{"formula": "the gas-phase reaction [Bi(OSiMe3)3]2 → 2 Bi(OSiMe3)3", "xc": "ωB97M(2)//PBE0-D3(BJ)", "remark": "not checked against measurements", "dissociation enthalpy at 298 K [kJ/mol]": 92.8}
{"formula": "the gas-phase reaction [Mg(SiH3)2]2 → 2 Mg(SiH3)2", "xc": "r²SCAN-D4//PBE0-D3(BJ)", "remark": "not checked against measurements", "dissociation enthalpy at 298 K [kJ/mol]": 97.5}
{"formula": "the gas-phase reaction [ZnEtCl]2 → 2 ZnEtCl", "xc": "ωB97M(2)//PBE0-D3(BJ)", "remark": "not checked against measurements", "dissociation enthalpy at 298 K [kJ/mol]": 66.7}
{"formula": "the gas-phase reaction [La(OMe)3]2 → 2 La(OMe)3", "xc": "ωB97M(2)//PBE0-D3(BJ)", "remark": "not checked against measurements", "dissociation enthalpy at 298 K [kJ/mol]": 214.1}
{"formula": "gas-phase reaction [Zr(SMe)4]2 → 2 Zr(SMe)4", "xc": "ωB97M(2)//PBE0-D3(BJ)", "remark": "not checked against measurements", "dissociation enthalpy at 298 K [kJ/mol]": 207.8}
{"formula": "gas-phase reaction [Ga(SiH3)3]2 → 2 Ga(SiH3)3", "xc": "PBE0-D3(BJ)", "remark": "not checked against measurements", "dissociation enthalpy at 298 K [kJ/mol]": 110.2, "reaction entropy at 298 K and 1 bar [J/(mol K)]": 233}
{"formula": "the gas-phase reaction [V(vinyl)4]2 → 2 V(vinyl)4", "xc": "ωB97M(2)//PBE0-D3(BJ)", "remark": "not checked against measurements; a ground state's spin is unsure; a species has a lower, rearranged form", "dissociation enthalpy at 298 K [kJ/mol]": 78.6}
{"formula": "gas-phase reaction [MoH4]2 → 2 MoH4", "xc": "ωB97M(2)//PBE0-D3(BJ)", "remark": "not checked against measurements; far from the other functionals", "dissociation enthalpy at 298 K [kJ/mol]": 269.9}
{"formula": "gas-phase reaction [Ti(OEt)4]2 → 2 Ti(OEt)4", "xc": "r²SCAN-D4//PBE0-D3(BJ)", "remark": "not checked against measurements", "dissociation enthalpy at 298 K [kJ/mol]": 108.8}
{"formula": "gas-phase reaction [Lu(OH)3]2 → 2 Lu(OH)3", "xc": "ωB97M(2)//PBE0-D3(BJ)", "remark": "not checked against measurements", "dissociation enthalpy at 298 K [kJ/mol]": 296.7}
{"formula": "gas-phase reaction [Zr(NCO)4]2 → 2 Zr(NCO)4", "xc": "ωB97M-V//PBE0-D3(BJ)", "remark": "not checked against measurements", "dissociation enthalpy at 298 K [kJ/mol]": 103.0, "Gibbs energy of reaction at 298 K and 1 bar [kJ/mol]": 50, "Gibbs energy of reaction at 500 K and 1 bar [kJ/mol]": 13, "Gibbs energy of reaction at 700 K and 1 bar [kJ/mol]": -24}
{"formula": "the gas-phase reaction [CdMe2]2 → 2 CdMe2", "xc": "ωB97M-V//PBE0-D3(BJ) in PySCF", "remark": "not checked against measurements; the dimer is a loose pair", "dissociation enthalpy at 298 K [kJ/mol]": 8.9}